K2MgSiTe4 in I-42m by r2SCAN+rVV10 → cell volume per atom 32 A^3/atom
In<sub>2</sub>Sn<sub>2</sub>Bi in P-3m1 by r2SCAN+rVV10 → ω<sub>p</sub> 8.16 eV, square root of the mean-square Fermi velocity 11.8 ×10⁵ m/s, resistivity–mean free path product (ρλ) 9.04 ×10⁻¹⁶ Ω m², smallest intraband plasma frequency 7.41 eV, maximum Drude plasma frequency 8.51 eV, resistivity × MFP along the best axis 8.22 ×10⁻¹⁶ Ω m²